Calculated properties

Q: What does HSE06 ΔSCF on r2SCAN geometries give for a V<sub>S</sub> center in molybdenite (MoS<sub>2</sub>) [P6<sub>3</sub>/mmc] (2H polytype, at the measured lattice, charge 0, atom: Mo with 5 S at 2.36 to 2.39 Å, 2.4 Å from the defect) (remark: such values missed their lab check, which had only other elements)?
A: The Mo 3d core-level binding energy shift from the defect-free crystal is -0.10 eV.

Task: estimate the PBEsol ΔSCF on r2SCAN geometries result for a Mo atom (bonded to 1 O at 2.14 Å, 8 Mo at 2.64 to 3.17 Å and 1 Nb at 3.13 Å; bonded to the added Nb; in the electrode's outer plane) at Nb on Al's site (2.1 Å into the amorphous Al2O3 from the electrode's outer plane) in a stack of amorphous Al2O3 between Mo(110) electrodes with 6.2 more O per nm² (remark: atoms' shifts narrowly missed their lab check; one small model of the interface; the stack has a lower, rebuilt form).
Answer: ΔBE (Mo 3d, same atom, with defect minus without) -0.12 eV, Mo 3d initial-state shift referenced to the same atom without the defect -0.11 eV and final-state (screening) contribution to the Mo 3d binding energy shift relative to the same atom in the defect-free structure -0.01 eV